{"formula": "Ga3AlP4", "sg": "P-43m, cubic", "case": "lithium-for-gallium substitution (LiGa), ordered alloy", "xc": "r²SCAN", "remark": "this charge state isn't settled", "Li–Ga nearest-neighbour bond length for charge +4 [Å]": 2.46, "distance of the Li atom from the lattice site, charge +4 [Å]": 2.39}